DFT results

(10-10)-oriented trigonal V6C5 surface, outermost layer V2C3 (out of V4C4), subsurface 2 V and, on the other side, outermost layer V2C (out of V4C4), subsurface V2C5 by r²SCAN → mean surface energy γ 3.28 J/m^2, directionally averaged mean tensile surface stress f 1.4 N/m
chromium germanide Cr5Ge3 (I4/mcm), dilute-limit Sn incorporation by r²SCAN (remark: it replaces Ge) → dissolution enthalpy under solute-saturated conditions 0.76 eV, volume change of the host lattice 11.2 Å³ per solute atom
Ba2LaBiO6 (C2/m), K on Ba's site, in the growth that favours it most by r2SCAN with HSE06 band edges (remark: further charges may be stable) → energy of defect formation with the Fermi level at the gap centre 0.50 eV
monoclinic zirconium oxide (P21/c), Hf(Zr)-Ta(Zr) by r²SCAN → E_rel (lowest found at r = 4.56 Å, q = +1, zero at the nearest pair) 0.00 eV